hexagonal NbNi3Ge2 (space group P6_3/mmc) by AM05 → ΔEf -0.42 eV atom⁻¹
trigonal RaAs2O6 (space group P-31m), +2.4% [1-100] uniaxial strain, lateral dimensions fixed by HSE06+BSE → EB of the lowest-lying direct exciton 0.710 eV, refractive index at 589 nm including excitonic effects 1.953
Pb3SnTe4 (space group C2/m), +1% biaxial strain in the (001) plane, other dimensions held by DFT-r2SCAN (remark: doubtful) → hole conductivity effective mass (directional harmonic mean) 0.121 m0
Li4NCl (space group R-3m), +3% biaxial strain in the (10-10) plane, other dimensions held by DFT-PBEsol → static relative permittivity 10.7